DFT results

We ran HISS on an O vacancy with added 2 F near the interface of amorphous Al2O3 on amorphous InGaZn4O7 (0.2 Å into the amorphous Al2O3 from interface 1) (remark: one site in one model; shallow levels aren't counted) and found that its stable charge with the Fermi level at the VBM of amorphous InGaZn4O7 is 2 e and its stable charge with the Fermi level at the CBM of amorphous InGaZn4O7 is 0.00 e. We ran TASK on substitutional N on an O site near the amorphous HfO2/amorphous InGaZn4O7 interface (0.5 Å into the amorphous InGaZn4O7 from interface 1) (remark: one site in one model; shallow levels aren't counted; its depth differs with its charge) and found that its stable charge with the Fermi level at the VBM of amorphous InGaZn4O7 is 2 e and its stable charge with the Fermi level at the CBM of amorphous InGaZn4O7 is -1 e.